First-principles data

Formula; Space group; System; Theory; Remark; Result; experiment
GeBi2Te4; -; sheet; LAK; -; calculated lowest direct band-gap energy E_dir 1.299 eV; -
Li2SnWO6; P4/m; -; AM05; doubtful; hole effective mass (harmonic mean over directions) 1.701 m0; -
SiCO₄; Cmmm; under 1 GPa pressure; HSE06@PBE; -; calculated lowest direct band-gap energy E_dir 4.452 eV; -
GeSSe; P3m1; -; PBE+D3(BJ); doubtful; frequency of the lowest Γ-point optical mode (negative values denote imaginary frequencies) 130.5 cm^-1; -
MoCo₂; Fd3̄m; +1.2% equibiaxial strain in (001); GGA-PBEsol; doubtful; elastic strain energy 4.659 meV/atom; -
CsLiO; Cmcm; -; GGA-PBEsol; -; enthalpy of formation -1.37 eV per atom; -
ordered TlGaSe₁.₅Te₀.₅; R3m; -; PBE+D3(BJ); -; cell volume per atom 28.3 Å^3/atom; -
CoNiGeSi; Pmn2₁; under biaxial strain of -3.6% in the (001) plane, other dimensions fixed; GGA-PBE; -; "density of electronic states g(E) within roughly 0.2 eV on either side of the Fermi level 0.362 states/eV per atom; elastic strain energy 44.10 meV/atom; mean in-plane normal stress in the tension-positive convention -16.82 GPa"; -
ordered SnS₁.₇₅Se₀.₂₅; R3m; -1.6% equibiaxial strain in (101̄0); DFT-LDA; -; cell volume per atom 22.4 Å^3/atom; -
TaRuCN; R3m; -; WC; -; calculated lowest direct band-gap energy E_dir 0.461 eV; -
BAlAsSb; R3m; -; DFT-LDA; -; cell volume per atom 20.2 Å^3/atom; -
1T-HfSe2; P-3m1; -; PBE+D3(BJ); -; "cell length a 3.713 Å; length of lattice vector c 6.081 Å; density ρ 7.694 g/cc; avg. NN distance r_NN 2.666 Å; shortest distance between hafnium and a neighbouring atom 2.666 Å"; a = 3.748 Å (CdI2 type), density 7.46 g/cm³
AuAlPCl; R3m; -; r²SCAN+D3(BJ); -; "density of electronic states g(E) within roughly 0.2 eV on either side of the Fermi level 0.218 states/eV per atom; mean Fermi speed 4.539 10⁵ m/s"; -
Ba₂SrIrO₆; Fm3̄m; [001] axis strained uniaxially by -3%; r2SCAN meta-GGA; not the ground state; maximum site-projected spin moment 1.648 Bohr magnetons; -
LaAgOSe; I41md; at 2 GPa; GGA-PBEsol; -; calculated electronic band gap 0.56 eV; -
TiTaGeSi₃; C2; under biaxial strain of -3.6% in the (100) plane, other dimensions fixed; GGA-PBE; -; "avg. NN distance r_NN 2.506 Å; shortest Si–neighbor distance in the first coordination shell 2.472 Å; maximum distance from Si to its first-shell neighbors 3.259 Å"; -
CsF; -; freestanding sheet; GGA-PBEsol; -; in-plane ⟨Y_2D⟩ 25.76 N/m; -
TaMoB4; P-6m2; -; GGA-PBEsol; -; enthalpy of formation -0.59 eV per atom; -
YFe5Al7; Imm2; -; GGA-PBE; -; maximum site-projected spin moment 2.220 Bohr magnetons; -
NaMgF3; Pnma; -; r2SCAN meta-GGA; -; elastic-constant Debye temperature T_D 574.4 K; -
tetragonal LiH₂N; -; -4.5% equibiaxial strain in (110); optB88-vdW; doubtful; hole effective mass (harmonic mean over directions) 4.506 m0; -
ordered CdS₀.₅Se₀.₅; P4/mmm; -; PET-OMat-S (machine-learned potential); -; enthalpy of formation -0.48 eV per atom; -
ScIn₂GaO₆; R3; -; vdW-DF2; doubtful: it includes the strain energy of another functional's geometry; enthalpy of formation -2.33 eV per atom; -
Ga2AlAs3; P3m1; +1.6% biaxial strain in the (0001) plane; GGA-PBEsol; without LO-TO splitting; ω_max(Γ) 358 cm^-1; -